We ran transition-state theory on rev-vdW-DF2//r2SCAN+rVV10 (no better than guessing on published processes) on the initial uptake of bis(cyclopentadienyl)ruthenium with no inhibitor on native-oxide-model Ru(0001) (disordered RuO2 layer, 3.8 OH per nm²) paired against amorphous SiO2 with an OH coverage of 4.1 nm⁻² (precursor supplied at 10 Pa) (remark: this method missed its lab check on sticking probabilities; first steps on ideal surfaces, not a film's selectivity; one patch of a glass that a learned potential made; the slab has a lower form; this approach missed its lab check on selectivity) and found that its log10 of the uptake rate on oxidised Ru over that on SiO2 (150 °C) is 7.2, its log10 of the uptake rate on oxidised Ru over that on SiO2 (250 °C) is 5.0 and its log10 of the uptake rate on oxidised Ru over that on SiO2 (350 °C) is 3.6.